Calculated properties

Formula & Space group & Theory & Result \\
\hline
Bi4Hf & #124 & r2SCAN+rVV10 & mean Bader charge (Hf) 1.01 e; mean Bader charge (Bi) -0.25 e \\
AlNiPdPt & #119 & r²SCAN & mean Bader charge (Ni) 0.24 e; mean Bader charge (Pd) -0.77 e; mean Bader charge (Pt) -1.55 e; mean Bader charge (Al) 2.07 e \\
C9H7N3 & #2 & r2SCAN+rVV10 & mean Bader charge (C) 0.36 e; mean Bader charge (H) 0.10 e; mean Bader charge (N) -1.30 e \\
In3La8Zn & #36 & r²SCAN & mean Bader charge (La) 0.87 e; mean Bader charge (Zn) -1.61 e; mean Bader charge (In) -1.79 e \\
PtSi2Zr6 & #189 & r²SCAN & mean Bader charge (Zr) 1.09 e; mean Bader charge (Pt) -2.55 e; mean Bader charge (Si) -2.00 e \\
Ag2F8Si & #12 & r²SCAN & mean Bader charge (Ag) 1.33 e; mean Bader charge (Si) 3.42 e; mean Bader charge (F) -0.76 e \\
F6KNaW & #163 & r2SCAN+U & mean Bader charge (K) 0.92 e; mean Bader charge (Na) 0.91 e; mean Bader charge (W) 2.73 e; mean Bader charge (F) -0.76 e \\
Mg3Pd2Sr & #191 & r²SCAN & mean Bader charge (Sr) 1.34 e; mean Bader charge (Mg) 1.30 e; mean Bader charge (Pd) -2.62 e \\
Hg2SSe & #156 & r2SCAN+rVV10 & mean Bader charge (Hg) 0.51 e; mean Bader charge (Se) -0.44 e; mean Bader charge (S) -0.59 e \\
YZn4Ga3 & P4/mmm & r²SCAN & mean Bader charge (Y) 1.67 e; mean Bader charge (Zn) -0.02 e; mean Bader charge (Ga) -0.54 e \\
Cr2MnO6V & #1 & r2SCAN+U & mean Bader charge (Mn) 1.59 e; mean Bader charge (Cr) 1.87 e; mean Bader charge (V) 2.17 e; mean Bader charge (O) -1.25 e \\
Cr3Ge & Pm-3n & r²SCAN & mean Bader charge (Cr) 0.34 e; mean Bader charge (Ge) -1.02 e \\
SnTe6Ti & #12 & r2SCAN+rVV10 & mean Bader charge (Ti) 1.43 e; mean Bader charge (Sn) 0.55 e; mean Bader charge (Te) -0.33 e \\
AgTi3 & #223 & r²SCAN & mean Bader charge (Ti) 0.68 e; mean Bader charge (Ag) -2.03 e \\
C22H18CuN10O14S4 & #2 & r2SCAN+rVV10 & mean Bader charge (Cu) 1.25 e; mean Bader charge (C) 0.23 e; mean Bader charge (O) -0.58 e; mean Bader charge (N) -0.09 e; mean Bader charge (H) 0.09 e; mean Bader charge (S) 0.27 e \\
Cl2CsO3SeTm & #14 & r²SCAN & mean Bader charge (Cs) 0.89 e; mean Bader charge (Tm) 2.25 e; mean Bader charge (Se) 2.10 e; mean Bader charge (Cl) -0.79 e; mean Bader charge (O) -1.21 e \\